{"compound": "cesium bromide (110)/CdZnTe2 (112) [zincblende (110)] heterojunction", "method": "r2SCAN+rVV10 with HSE06 band edges", "valence band step from the substrate to the film [eV]": -2.32, "conduction band step from the substrate to the film [eV]": 1.72}
{"compound": "lanthanum tantalate (100)/Si3Ge (112) [diamond structure (110)] heterojunction", "method": "r2SCAN+rVV10 with HSE06 band edges", "valence band step from the substrate to the film [eV]": -4.32, "conduction band step from the substrate to the film [eV]": -0.147}
{"compound": "magnesium tetraboride (001)/strontium dialuminate (100) heterojunction", "method": "r2SCAN+rVV10 with HSE06 band edges", "valence band step from the substrate to the film [eV]": 4.41, "conduction band step from the substrate to the film [eV]": -0.503}
{"compound": "silicon (100)/strontium oxide (100) heterojunction", "method": "r2SCAN+rVV10 with HSE06 band edges", "valence band step from the substrate to the film [eV]": 3.10, "conduction band step from the substrate to the film [eV]": -0.563}